Calculated properties

We ran r2SCAN+U on YMoO3 in #62 and found that its bulk modulus is 186 GPa.